* polar orthorhombic (Pca21) Hf0.75Zr0.25O2 with Sr on 6.25% of the cation sites and compensating vacancies on 3.12% of the O sites, stress-free, one quasi-random Hf23Zr7Sr2O62 cell: HSE06 (remark: not checked against measurements) mean optical dielectric constant 4.37
* tetragonal (P42/nmc) HfO2 with Y on 6.25% of the cation sites and Nb on 6.25% of the cation sites, clamped to the polar phase's (001) plane at 0% biaxial strain, in its own lowest orientation, one quasi-random Hf28Y2Nb2O64 cell: PBEsol (remark: not checked against measurements; the tetragonal cell is distorted, and is tetragonal only on average) mean optical dielectric constant 5.18
* monoclinic ZrO$_2$ (P21/c) alloyed with Ge at 12.5% of the metal sites, σ = 0, single SQS configuration, Zr$_{28}$Ge$_4$O$_{64}$: r2SCAN+rVV10 (remark: not checked against measurements; the monoclinic phase is strongly distorted) mean optical dielectric constant 4.78
* chromium-doped ZrO$_2$ in the polar Pca2_1 phase, Cr on 12.5% of cation sites with compensating V_O on 3.12% of O sites, σ = 0, single SQS configuration, Zr$_{28}$Cr$_4$O$_{62}$: r²SCAN (remark: not checked against measurements) mean optical dielectric constant 5.10
* tetragonal P42/nmc Hf$_{0.5}$Zr$_{0.5}$O$_2$ with Ti substituting 37.5% of the cations, σ = 0, single SQS configuration, Ti$_{12}$Hf$_{10}$Zr$_{10}$O$_{64}$: r2SCAN+rVV10 (remark: not checked against measurements; the tetragonal cell is distorted, and is tetragonal only on average) mean optical dielectric constant 5.45
* Hf$_{0.5}$Zr$_{0.5}$O$_2$ in the tetragonal P42/nmc structure with Al replacing 6.25% of the cations, charge-balanced by vacancies on 1.56% of the O sites, on a (001) polar-phase template at -1% epitaxial strain, in its own energetically favored orientation, one Hf$_{15}$Zr$_{15}$Al$_2$O$_{63}$ quasirandom configuration: r2SCAN+rVV10 (remark: not checked against measurements) mean optical dielectric constant 4.80
* Hf$_{0.5}$Zr$_{0.5}$O$_2$ in the tetragonal P42/nmc structure with Zn replacing 3.12% of the cations, charge-balanced by vacancies on 1.56% of the O sites, on a (111) polar-phase template at -2% epitaxial strain, in its own energetically favored orientation, one Zr$_{16}$Hf$_{15}$ZnO$_{63}$ quasirandom configuration: PBEsol (remark: not checked against measurements; the tetragonal cell is distorted, and is tetragonal only on average) mean optical dielectric constant 5.22
* HfO$_2$ in the tetragonal P42/nmc structure with Sc replacing 12.5% of the cations, charge-balanced by vacancies on 3.12% of the O sites, σ = 0, single SQS configuration, Hf$_{28}$Sc$_4$O$_{62}$: LDA (remark: not checked against measurements; the tetragonal cell is distorted, and is tetragonal only on average) mean optical dielectric constant 5.13
* HfO$_2$ in the tetragonal P42/nmc structure with Sc replacing 12.5% of the cations, charge-balanced by vacancies on 3.12% of the O sites, on a (111) polar-phase template at +2% epitaxial strain, in its own energetically favored orientation, one Hf$_{28}$Sc$_4$O$_{62}$ quasirandom configuration: PBEsol (remark: not checked against measurements; the tetragonal cell is distorted, and is tetragonal only on average) mean optical dielectric constant 5.04
* tetragonal P42/nmc ZrO$_2$ with Si substituting 18.8% of the cations, σ = 0, single SQS configuration, Zr$_{26}$Si$_6$O$_{64}$: LDA (remark: not checked against measurements; the tetragonal cell is distorted, and is tetragonal only on average) mean optical dielectric constant 5.17
* monoclinic (P21/c) HfO2 with Nb on 3.12% of the cation sites and N on 1.56% of the anion sites, stress-free, one quasi-random Hf31NbO63N cell: r2SCAN+rVV10 (remark: not checked against measurements) mean optical dielectric constant 4.69
* tetragonal (P42/nmc) HfO2 with Al on 12.5% of the cation sites and compensating vacancies on 3.12% of the O sites, clamped to the polar phase's (001) plane at +2% biaxial strain, in its own lowest orientation, one quasi-random Hf28Al4O62 cell: LDA (remark: not checked against measurements; the tetragonal cell is distorted, and is tetragonal only on average) mean optical dielectric constant 4.83
* HfO$_2$ in the tetragonal P42/nmc structure with Ca replacing 6.25% of the cations, charge-balanced by vacancies on 3.12% of the O sites, on a (111) polar-phase template at 0% epitaxial strain, in its own energetically favored orientation, one Hf$_{30}$Ca$_2$O$_{62}$ quasirandom configuration: r²SCAN (remark: not checked against measurements; the tetragonal cell is distorted, and is tetragonal only on average) mean optical dielectric constant 4.60
* Pca2_1 ZrO$_2$:(La,Al) with 6.25% La and 6.25% Al on the cation sublattice and 3.12% charge-compensating V_O on the O sublattice, σ = 0, single SQS configuration, Zr$_{28}$La$_2$Al$_2$O$_{62}$: HSE06 (remark: not checked against measurements; the polar phase is strongly distorted) mean optical dielectric constant 4.50
* tetragonal (P42/nmc) ZrO2, clamped to the polar phase's (111) plane at +1% biaxial strain, in its own lowest orientation: PBEsol (remark: not checked against measurements) mean optical dielectric constant 5.56
* P21/c HfO$_2$ co-doped with 6.25% Gd on the cation sublattice and 3.12% F on the anion sublattice, σ = 0, single SQS configuration, Hf$_{30}$Gd$_2$O$_{62}$F$_2$: LDA (remark: not checked against measurements) mean optical dielectric constant 4.88
* polar orthorhombic (Pca21) ZrO2 with Ge on 6.25% of the cation sites, stress-free, one quasi-random Zr30Ge2O64 cell: LDA (remark: not checked against measurements) mean optical dielectric constant 5.44
* tetragonal (P42/nmc) ZrO2 with Sn on 18.8% of the cation sites, stress-free, one quasi-random Zr26Sn6O64 cell: HSE06 (remark: not checked against measurements; the tetragonal cell is distorted, and is tetragonal only on average) mean optical dielectric constant 4.59
* polar orthorhombic (Pca21) HfO2 with Gd on 6.25% of the cation sites and Nb on 6.25% of the cation sites, stress-free, one quasi-random Hf28Gd2Nb2O64 cell: HSE06 (remark: not checked against measurements) mean optical dielectric constant 4.49
* (La,Ti):ZrO$_2$, tetragonal P42/nmc, 12.5% La plus 6.25% Ti cation-site substitution with compensating vacancies on 3.12% of O sites, σ = 0, single SQS configuration, Zr$_{26}$La$_4$Ti$_2$O$_{62}$: LDA (remark: not checked against measurements; the tetragonal cell is distorted, and is tetragonal only on average) mean optical dielectric constant 5.51
* tetragonal Hf$_{0.5}$Zr$_{0.5}$O$_2$ (P42/nmc), on a (001) polar-phase template at -2% epitaxial strain, in its own energetically favored orientation, one Hf$_{16}$Zr$_{16}$O$_{64}$ quasirandom configuration: LDA (remark: not checked against measurements) mean optical dielectric constant 5.41
* dual cation-doped m-ZrO$_2$ (P21/c) with Al on 6.25% and Ge on 3.12% of cation sites and charge-compensating vacancies on 1.56% of O sites, σ = 0, single SQS configuration, Zr$_{29}$Al$_2$GeO$_{63}$: LDA (remark: not checked against measurements) mean optical dielectric constant 5.14
* m-phase ZrO$_2$ (P21/c) containing lutetium at 3.12% and tantalum at 3.12% of all cations, σ = 0, single SQS configuration, Zr$_{30}$LuTaO$_{64}$: r2SCAN+rVV10 (remark: not checked against measurements) mean optical dielectric constant 4.90
* (Lu, Nb)-codoped t-Hf$_{0.5}$Zr$_{0.5}$O$_2$ (P42/nmc) with dopants on 12.5% and 12.5% of cation sites, respectively, σ = 0, single SQS configuration, Hf$_{12}$Zr$_{12}$Lu$_4$Nb$_4$O$_{64}$: HSE06 (remark: not checked against measurements) mean optical dielectric constant 4.61
* monoclinic ZrO$_2$, space group P21/c, doped with lead (3.12% of cation sites) and containing 1.56% compensating oxygen vacancies, σ = 0, single SQS configuration, Zr$_{31}$PbO$_{63}$: HSE06 (remark: not checked against measurements) mean optical dielectric constant 4.57
* tetragonal (P42/nmc) Hf0.5Zr0.5O2 with Ge on 6.25% of the cation sites and Ti on 6.25% of the cation sites, stress-free, one quasi-random Hf14Zr14Ge2Ti2O64 cell: LDA (remark: not checked against measurements; the tetragonal cell is distorted, and is tetragonal only on average; the cell is held, and may deform if free; the atoms moved further after the cell was relaxed, which leaves some stress) mean optical dielectric constant 5.42
* tetragonal (P42/nmc) Hf0.5Zr0.5O2 with Gd on 6.25% of the cation sites and compensating vacancies on 1.56% of the O sites, clamped to the polar phase's (001) plane at +3% biaxial strain, in its own lowest orientation, one quasi-random Hf15Zr15Gd2O63 cell: r2SCAN+rVV10 (remark: not checked against measurements; the tetragonal cell is distorted, and is tetragonal only on average) mean optical dielectric constant 4.78
* (Al, W)-codoped t-ZrO$_2$ (P42/nmc) with dopants on 12.5% and 6.25% of cation sites, respectively, σ = 0, single SQS configuration, Zr$_{26}$Al$_4$W$_2$O$_{64}$: PBEsol (remark: not checked against measurements; the tetragonal cell is distorted, and is tetragonal only on average) mean optical dielectric constant 5.38
* tetragonal (P42/nmc) ZrO2 with Ca on 3.12% of the cation sites, compensating vacancies on 1.56% of the O sites and uncompensated vacancies on 3.12% of the O sites, stress-free, one quasi-random Zr31CaO61 cell: r2SCAN+rVV10 (remark: not checked against measurements) mean optical dielectric constant 5.50
* (Y, Nb)-codoped t-HfO$_2$ (P42/nmc) with dopants on 6.25% and 6.25% of cation sites, respectively, σ = 0, single SQS configuration, Hf$_{28}$Y$_2$Nb$_2$O$_{64}$: LDA (remark: not checked against measurements; the cell is held, and may deform if free) mean optical dielectric constant 5.28
* polar Pca2₁ Hf$_{0.5}$Zr$_{0.5}$O$_2$ with cation-site fractions of 12.5% Sc and 12.5% Nb, σ = 0, single SQS configuration, Hf$_{12}$Zr$_{12}$Sc$_4$Nb$_4$O$_{64}$: r²SCAN (remark: not checked against measurements) mean optical dielectric constant 5.06
* O-deficient t-HfO$_2$ (P42/nmc) with 4.69% of O sites vacant and uncompensated, no applied stress or strain, modeled with a Hf$_{32}$O$_{61}$ cell: LDA (remark: not checked against measurements; the cell is held, and may deform if free) mean optical dielectric constant 5.89